Within PBEsol, the La_Ba defect (site 2 of 2) in 6H-BaFeO3 [P6_3/mmc] (1 in 6) is found to have a substitution energy E_sub of -2.08 eV. Within HSE06, the Br_O defect in beta-plumbic oxide [P4_2/mnm] (1 in 16) (remark: doubtful: it includes the strain energy of another functional's geometry) is found to have a substitution energy E_sub of 1.71 eV. Within PET-OMat-S (machine-learned potential), the W_Nb defect in ordered Ta0.5Nb0.5Mo3 [P4/mmm] (1 in 4) is found to have a substitution energy E_sub of 0.18 eV. Within r2SCAN+D3(BJ)-ATM, Ir substituting for Zr in Ruddlesden-Popper Ba2ZrO4 [I4/mmm] (1 in 5) is found to have a substitution energy E_sub of 8.50 eV.